Computed values

compound, space group, case, theory, remark, result
Zr4S7Te, "R3m, #160", -, HSE, without LO-TO splitting, maximum zone-center phonon frequency (no LO-TO splitting) 327 cm^-1
CaIr2SiGe, "I4mm, #107", (100) plane strained biaxially by +1%, DFT-LDA, -, average volume per atom 17.0 Å3/atom
Ta2Nb2GeSi, "P4mm, #99", -, r²SCAN, -, DOS near E_F (about ±0.2 eV) 0.476 states/eV per atom
BaSrGe2O6, Fm-3m, -, r²SCAN, -, formation energy per atom -2.36 eV/atom
MgNb2Ti, P4/mmm, -, HSE, -, formation energy per atom 0.14 eV/atom
LuTaSe4, "C2/c, #15", -, DFT-LDA, doubtful: it includes the strain energy of another functional's geometry, formation energy per atom -1.03 eV/atom
B3AlNSb3, "R3m, #160", -, r²SCAN, -, D_calc 5.305 g/cc; nearest-neighbor distance averaged over all atoms 2.120 Å; a 3.642 Å; unit-cell edge length c 35.86 Å; average N-site bond length (4 nearest neighbors) 2.048 Å
InAl, "Cmcm, #63", -, r²SCAN, doubtful, DOS near E_F (about ±0.2 eV) 0.374 states/eV per atom